First-principles data

According to DFT-r2SCAN, Sc2Co2Sn (space group Immm, orthorhombic) has a plasma frequency ωp of 3.07 eV, an rms band velocity at the Fermi level of 3.69 ×10⁵ m/s, a product of resistivity and mean free path of 22.2 ×10⁻¹⁶ Ω m², a smallest intraband plasma frequency of 1.94 eV, a largest intraband plasma frequency of 4.42 eV and a product of bulk resistivity and mean free path (ρ0λ) along the optimal axis of 11.8 ×10⁻¹⁶ Ω m².

According to DFT-r2SCAN, SrIrO3 (space group C2/c, monoclinic) has a plasma frequency ωp of 2.22 eV, an rms band velocity at the Fermi level of 2.48 ×10⁵ m/s, a product of resistivity and mean free path of 26.7 ×10⁻¹⁶ Ω m², a smallest intraband plasma frequency of 2.07 eV, a largest intraband plasma frequency of 2.32 eV and a product of bulk resistivity and mean free path (ρ0λ) along the optimal axis of 24.5 ×10⁻¹⁶ Ω m².

At the DFT-r2SCAN level, Ba2MgAg4Sn3 (space group P-4m2, tetragonal) shows a plasma frequency ωp of 3.88 eV, an rms band velocity at the Fermi level of 6.31 ×10⁵ m/s, a product of resistivity and mean free path of 21.7 ×10⁻¹⁶ Ω m², a smallest intraband plasma frequency of 3.19 eV, a largest intraband plasma frequency of 4.19 eV and a product of bulk resistivity and mean free path (ρ0λ) along the optimal axis of 18.8 ×10⁻¹⁶ Ω m².

According to DFT-r2SCAN, Ta2Pt9Al (space group P4/mmm, tetragonal) has a plasma frequency ωp of 2.38 eV, an rms band velocity at the Fermi level of 2.44 ×10⁵ m/s, a product of resistivity and mean free path of 23.6 ×10⁻¹⁶ Ω m², a smallest intraband plasma frequency of 1.75 eV, a largest intraband plasma frequency of 2.63 eV and a product of bulk resistivity and mean free path (ρ0λ) along the optimal axis of 19.2 ×10⁻¹⁶ Ω m².